Calculated properties

## SrCaFeSnO6 in F-43m
DFT (PBEsol) results
net spin moment: 0.32 μB/atom

## V2TiReS8 in Pmm2, Pmm2 configuration, 57% heteroatomic pairs
r2SCAN+D3(BJ) results
net spin moment: 0.10 μB/atom

## Cr3Pt7 in C2/m
r2SCAN meta-GGA results
net spin moment: 0.90 μB/atom
observed: Cr0.3Pt0.7 (phase not stated): saturation moment per atom 0.52 μB (20 K, ordered alloy)

## Ta5WCo6 in Immm, fixed Ta5WMo6 cell
DFT (PBEsol) results
net spin moment: 0.91 μB/atom

## Cr3MnSe8 in R-3m, biaxially strained by -1.5% in the (0001) plane
r2SCAN+rVV10 results
net spin moment: 0.82 μB/atom

## PdNi2 in P-3m1, biaxially strained by +1.5% in the (0001) plane
rSCAN results
remark: doubtful: the run may have ended in a false, metastable or unconverged electronic or spin state
net spin moment: 0.00 μB/atom

## Co5O8 in F-43m
DFT (PBEsol) results
net spin moment: 0.38 μB/atom

## Ca2CoPt3 in R-3m
r2SCAN meta-GGA results
remark: not the ground state
net spin moment: 0.32 μB/atom

## CdTiVO4 in Cm, fixed MnTiVO4 cell
WC results
net spin moment: 0.34 μB/atom

## NiRhPdGa in F-43m
DFT-LDA results
net spin moment: 0.16 μB/atom

## MnPdP in P-62m, ↑↑↓ spin order
AM05 results
net spin moment: 0.31 μB/atom

## Mn6PtAl in Pm-3
r2SCAN meta-GGA results
net spin moment: 2.83 μB/atom

## SiMnSe4 in C2/m
HSE12s results
net spin moment: 0.50 μB/atom

## Cu2CoCl4 in I-42m
r2SCAN+rVV10 results
net spin moment: 0.43 μB/atom

## Ba2DyBiO6 in Fm-3m, at 4 GPa
rMS-RPBEl results
net spin moment: 0.50 μB/atom

## CrCl2 in Cmc2_1
r2SCAN+D3(BJ) results
remark: not the ground state
net spin moment: 1.33 μB/atom

## Cs2LiCrBr6 in P-3m1, spins parallel
r2SCAN meta-GGA results
net spin moment: 0.30 μB/atom

## FeCo2Ni in I4/mmm, on the lattice of FePt2Ni
DFT (PBEsol) results
net spin moment: 1.74 μB/atom

## AgMnS2 in R3m
OFR2 results
net spin moment: 0.52 μB/atom

## cubic Laves phase ZrFe2, fixed NpFe2 cell
MS-B86bl results
net spin moment: 1.05 μB/atom
observed: unstrained ZrFe2 (cubic Laves, Fd-3m): saturation moment per atom 1.04 μB (polycrystal, 4.2 K, saturation magnetization)

## VFe3 in I4/mmm
mBEEF results
remark: doubtful
net spin moment: 1.45 μB/atom

## LuRh2Ni in P4/mmm, fixed LuPt2Ni cell
r2SCAN meta-GGA results
net spin moment: 0.33 μB/atom

## Na2AuCoO4 in Pm, pressure: 2 GPa
r2SCAN meta-GGA results
net spin moment: 0.00 μB/atom

## AmCl2 in P2_1/c
HSE06 hybrid DFT results
net spin moment: 2.33 μB/atom